Al2BP3 (I-4m2) (+4.5% shear strain between [001] and [110]) was studied in PET-OMat-S (machine-learned potential), where its energy relative to the unstrained structure equals 7.790 meV/atom and its tangential stress equals 3.111 GPa.
SSe2Zn3 (I-4m2) ((001) in-plane biaxial strain of +2.4%, no out-of-plane cell relaxation) was studied in PBEsol+D3, where its energy relative to the unstrained structure equals 10.48 meV/atom and its direction-averaged in-plane stress σip (positive for tension) equals 3.584 GPa.
PbSeSnTe (P21/m) ([100]–[010] shear strain: +3.6%) was studied in PET-OMat-S (machine-learned potential), where its energy relative to the unstrained structure equals 2.972 meV/atom and its tangential stress equals 0.835 GPa.
Within PBEsol, CsNaSeF6 (P312) (-2% biaxial strain in the (0001) plane) is found to have an energy relative to the unstrained structure of 1.958 meV/atom and a direction-averaged in-plane stress σip (positive for tension) of -0.787 GPa.
Bi2O2Se (I4/mmm) ((110) plane strained biaxially by -1.5%) was studied in PBEsol, where its energy relative to the unstrained structure equals 5.011 meV/atom and its direction-averaged in-plane stress σip (positive for tension) equals -2.820 GPa.
CdZnTe2 (Pmm2) (-1% biaxial strain in the (001) plane) was studied in PET-OMat-S (machine-learned potential), where its energy relative to the unstrained structure equals 0.962 meV/atom and its direction-averaged in-plane stress σip (positive for tension) equals -0.474 GPa.
Ba2Bi3PZn4 (C222) ((001) in-plane biaxial strain of +3%, no out-of-plane cell relaxation) was studied in PET-MAD-S 1.6 (machine-learned potential) (remark: doubtful: it relaxed to a cell whose proportions differ from the given one's by over 8%), where its energy relative to the unstrained structure equals 14.73 meV/atom and its direction-averaged in-plane stress σip (positive for tension) equals 2.776 GPa.
Within PBEsol+D3, MgHgZnCdTe4 (Cm) (-2% biaxial strain in the (010) plane) is found to have an energy relative to the unstrained structure of 3.959 meV/atom and a direction-averaged in-plane stress σip (positive for tension) of -0.943 GPa.
ordered Mg0.75Zn0.25O (P3m1) ((0001) plane strained biaxially by +1.5%) was studied in PBEsol, where its energy relative to the unstrained structure equals 3.650 meV/atom and its direction-averaged in-plane stress σip (positive for tension) equals 3.393 GPa.
spinel Mg2O4Si ((001) plane strained biaxially by -3.6%) was studied in MACE-MPA-0+D3(BJ) (machine-learned potential), where its energy relative to the unstrained structure equals 30.33 meV/atom and its direction-averaged in-plane stress σip (positive for tension) equals -15.31 GPa.
Ni8Sn (I4/mmm) ((001) in-plane biaxial strain of +3%, no out-of-plane cell relaxation) was studied in SevenNet-l3i5 (machine-learned potential), where its energy relative to the unstrained structure equals 22.90 meV/atom and its direction-averaged in-plane stress σip (positive for tension) equals 9.601 GPa.
Within PET-MAD-S 1.6 (machine-learned potential), AlLuMgO4 (Imma) (ε_[010] = +1%, uniaxial) is found to have an energy relative to the unstrained structure of 0.658 meV/atom and an applied uniaxial stress (σ > 0 for tension) of 1.872 GPa.
Within r²SCAN, GeMgN2 (I-42d) ((110) plane strained biaxially by -1.2%) is found to have an energy relative to the unstrained structure of 3.459 meV/atom and a direction-averaged in-plane stress σip (positive for tension) of -3.682 GPa.
Cu3N (Pm-3m) (ε_[111] = +1.5%, uniaxial) was studied in OFR2, where its energy relative to the unstrained structure equals 0.427 meV/atom and its applied uniaxial stress (σ > 0 for tension) equals 0.837 GPa.
Within r²SCAN, ordered Cd0.75Zn0.25S0.75Te0.25 (Pm) ((010) plane strained biaxially by +0.5%) is found to have an energy relative to the unstrained structure of 0.354 meV/atom and a direction-averaged in-plane stress σip (positive for tension) of 0.432 GPa.
Within PBEsol, alpha-O3SiSr (C2/c) ((001) plane strained biaxially by +2.4%) is found to have an energy relative to the unstrained structure of 5.306 meV/atom and a direction-averaged in-plane stress σip (positive for tension) of 2.337 GPa.